With PW6B95-D3(BJ)//ωB97X-D3(BJ), we obtain for the gas-phase ligand exchange SiH2Br2 + BH3 → SiH3Br + BH2Br (remark: not checked against measurements) an activation enthalpy at 298 K (from separated reactants, singlet path) of 24.4 kJ/mol.
With PBEsol ΔSCF on HSE06 geometries, we obtain for a Si atom (bonded to 4 N at 1.69 to 1.90 Å; 3.3 Å from the defect's centre; 1.4 Å into the amorphous Si3N4 from the interface) at an N vacancy (charge +1; 1.2 Å into the amorphous Si3N4 from the interface) in a stack of Si3N4-on-silicon system with (111) substrate orientation (remark: atoms' shifts narrowly missed their lab check; one small model of the interface; atoms move off their sites; the frozen core made Si's shifts 12% too large in test molecules; includes this model's interface dipole) a core-level Si 2p binding-energy shift (relative to the mean line inside the Si without the defect) of 3.06 eV, an initial-state part of the Si 2p shift (relative to the mean line inside the Si without the defect) of 2.09 eV and a final-state (screening) part of the Si 2p shift (relative to the mean line inside the Si without the defect) of 0.97 eV.